DFT results

Formula; Space group; System; Method; Remark; Result
Co2W; #227; -; r2SCAN; -; "DOS within ~0.2 eV of E_F 0.994 states/eV per atom; spin polarization ratio near the Fermi energy -22.52 %; largest atomic spin magnetic moment 1.901 μB"
ordered W0.5Mo0.5Si2; #12; +2% biaxial strain parallel to (001); TPSS; -; DOS within ~0.2 eV of E_F 0.098 states/eV per atom
Pt2Ge; #194; -; LDA; -; DOS within ~0.2 eV of E_F 0.554 states/eV per atom
NbCo3; Pm-3m; on the lattice of NbRu3; PBE; -; "DOS within ~0.2 eV of E_F 1.023 states/eV per atom; avg. Fermi velocity v_F 2.075 10⁵ m/s; spin polarization ratio near the Fermi energy -90.94 %; G_VRH 49.45 GPa; E_Hill 122.0 GPa; C11 111.2 GPa"
YPbPS; P4/mmm; -; PBE; -; "DOS within ~0.2 eV of E_F 0.054 states/eV per atom; G_VRH 41.33 GPa; E_Hill 103.5 GPa; C11 130.3 GPa; C12 63.94 GPa; C13 21.02 GPa"
L12 NbZn3; Pm-3m; -; PBE; -; "DOS within ~0.2 eV of E_F 0.361 states/eV per atom; avg. Fermi velocity v_F 5.318 10⁵ m/s; G_VRH 72.23 GPa; E_Hill 181.2 GPa; C11 193.3 GPa; C12 87.77 GPa"
Co2RhIr; #166; -; revTPSS; -; "DOS within ~0.2 eV of E_F 1.368 states/eV per atom; avg. Fermi velocity v_F 3.584 10⁵ m/s; spin polarization ratio near the Fermi energy -18.84 %; largest atomic spin magnetic moment 1.709 μB"
yttrium bismuthide; #225; with the lattice vectors of YSb; PBE; -; "DOS within ~0.2 eV of E_F 0.152 states/eV per atom; avg. Fermi velocity v_F 8.090 10⁵ m/s; G_VRH 34.98 GPa; E_Hill 90.08 GPa; C11 173.2 GPa; C12 19.45 GPa"
WMo3Ir2Pt2; Pmm2; +1.2% uniaxial strain along [010]; PBEsol; -; "DOS within ~0.2 eV of E_F 0.529 states/eV per atom; energy relative to the unstrained structure 3.378 meV atom⁻¹; stress along the uniaxial loading direction (positive for tension) 5.835 GPa"
Cu3Ni2; #166; -; AM05; -; "DOS within ~0.2 eV of E_F 0.683 states/eV per atom; spin polarization ratio near the Fermi energy -11.14 %"
Sn2Ag3Ni3; #25; -; rSCAN; -; DOS within ~0.2 eV of E_F 0.527 states/eV per atom
ordered Nb0.5Ta0.5S2; #10; at 1 GPa; r2SCAN+rVV10; -; DOS within ~0.2 eV of E_F 0.545 states/eV per atom
CrSr2GeO6; #225; with the lattice vectors of Sr2CrSnO6; LDA; -; "DOS within ~0.2 eV of E_F 0.413 states/eV per atom; spin polarization ratio near the Fermi energy 100 %; largest atomic spin magnetic moment 1.981 μB"
AlB2-type yttrium diboride; -; +0.75% uniaxial deformation along [1-100]; LDA; -; "DOS within ~0.2 eV of E_F 0.323 states/eV per atom; avg. Fermi velocity v_F 6.070 10⁵ m/s; energy relative to the unstrained structure 0.658 meV atom⁻¹; stress along the uniaxial loading direction (positive for tension) 2.627 GPa"
Pb8ZnPd; #21; (010) in-plane biaxial strain of +2.4%, no out-of-plane cell relaxation; PBEsol; doubtful: the k-mesh, or the interpolation on it, may be too coarse; DOS within ~0.2 eV of E_F 0.530 states/eV per atom
MnP-type palladium monosilicide; #62; -; PBE; -; DOS within ~0.2 eV of E_F 0.256 states/eV per atom